We ran DFT-r2SCAN on a regular Si-Si bond near the interface of nitrided SiO2 on Si(001) (1.2 Å into the Si from interface 1, total charge 0, reaction: Si-Si + H2S → Si-SH + H-Si) (remark: one path at one site in one model; not checked against measurements) and found that its ΔE‡ (forward) is 1.86 eV, its reverse barrier is 0.95 eV and its total-energy change from initial to final state is 0.90 eV.
We ran DFT-r2SCAN on a C₃≡Si• centre near the nitrided SiO2/4H-SiC interfaces on the polar faces (0.7 Å into the 4H-SiC from interface 1, the Si face, (0001), of 4H-SiC against nitrided SiO2, total charge 0, reaction: Si• + H2O → Si-OH + H) (remark: one path at one site in one model; the bonds that change differ from those named; not checked against measurements) and found that its ΔE‡ (forward) is 0.81 eV, its reverse barrier is 0.81 eV and its total-energy change from initial to final state is 0.01 eV.